Q: What does r2SCAN+rVV10//rev-vdW-DF2 give for CH3CH(CH3)OH* → CH3CH(CH3)O* + H* on Ru(0001) precovered with 2.0 CH2CHCHCH2/nm² (1.02 nm² cell) (remark: the same calculation in rev-vdW-DF2 missed its lab check on clean surfaces' barriers)?
A: The reaction barrier measured from the adsorbed reactant is 0.56 eV and the change in apparent activation energy relative to the clean surface, both measured from the gas phase is 0.09 eV.

Q: What does RPBE//rev-vdW-DF2 give for HCOOH* → HCO* + OH* on Mo(321) precovered with 6.3 Br atoms/nm² (1.11 nm² cell) (remark: the reactant is unbound in this method, so this means little)?
A: The reaction barrier measured from the adsorbed reactant is 0.36 eV.

Task: estimate the r2SCAN+rVV10//rev-vdW-DF2 result for Rh(CH2CHCH2)3(a) → Rh(CH2CHCH2)2(a) + CH2CHCH2(a) on Rh(211) precovered with 7.3 × 10¹⁴ CO/cm² (1.78 nm² cell) (remark: the same calculation in rev-vdW-DF2 missed its lab check on clean surfaces' barriers; an adsorbed state may be short-lived; the slab's lower magnetic state isn't used).
Answer: reaction barrier measured from the adsorbed reactant 0.00 eV

Q: What does rev-vdW-DF2 give for the bond-breaking step IrCl(CO)3* → Ir(CO)3* + Cl* on zinc-precovered iridium (111), 15.5 Zn nm⁻² (1.03 nm² cell) (remark: this method missed its lab check on clean surfaces' barriers; it may split as it lands; DFT didn't follow the whole path)?
A: The reaction barrier measured from the adsorbed reactant is 0.18 eV.